Calculated properties

When As1 B5 Bi1 P2 Sb1 (space group P1) is calculated with GLLB-SC, the hole effective mass m_h* harmonically averaged over directions is 0.312 m_e.

When In3Al2P2As3 (space group R3m) is calculated with r2SCAN, the hole effective mass m_h* harmonically averaged over directions is 0.184 m_e.

When AlIn3Se8 (space group Cm) is calculated with PBEsol+D3(BJ) (remark: doubtful), the hole effective mass m_h* harmonically averaged over directions is 0.573 m_e.

We ran r2SCAN on NaKSe (space group P4/nmm) and found that its hole effective mass m_h* harmonically averaged over directions is 1.479 m_e.

When Mo1 Nb1 O8 V1 (space group Cm) is calculated with PBEsol, the hole effective mass m_h* harmonically averaged over directions is 2.150 m_e and the maximum zone-centre phonon frequency ω_max of the modelled cell is 954.1 cm⁻¹.

We ran PBEsol on cubic Rb2GeF6 (space group Fm-3m) (remark: doubtful) and found that its hole effective mass m_h* harmonically averaged over directions is 6.653 m_e.

We ran WC on As2 K1 Na1 Zn2 (space group P-3m1) and found that its hole effective mass m_h* harmonically averaged over directions is 0.080 m_e.

When O11 Sb1 Sc1 Ti4 (space group Cm) is calculated with r²SCAN+D3(BJ)-ATM, the hole effective mass m_h* harmonically averaged over directions is 1.954 m_e.

When Li1 N1 Te1 Th1 (space group R-3m) is calculated with WC, the hole effective mass m_h* harmonically averaged over directions is 0.607 m_e.

We ran HSE06 on Mg1 Ni2 O3 (space group C2/m) (remark: doubtful) and found that its hole effective mass m_h* harmonically averaged over directions is 1.142 m_e.

We ran N12 on Al1 F6 Rh1 (space group R-3) (remark: doubtful) and found that its hole effective mass m_h* harmonically averaged over directions is 6.928 m_e.

When Br2 Hf1 Se2 (space group P-1) is calculated with rVV10, the hole effective mass m_h* harmonically averaged over directions is 1.331 m_e, the Voigt–Reuss–Hill shear modulus is 14.18 GPa, the modulus of elasticity (Hill average) is 36.05 GPa, the maximum zone-centre phonon frequency ω_max of the modelled cell is 292.0 cm⁻¹ and the polycrystalline Poisson's ratio ν (Hill average) is 0.271.